{"compound": "K3Cl2Br", "space_group": "P-6m2", "system": "neutral V_K (next to 3 Br and 3 Cl), 24-atom cell", "method": "DFT-PBE", "cell spin magnetic moment [μ_B]": 1, "maximum atom-resolved spin moment [μ_B]": 0.225}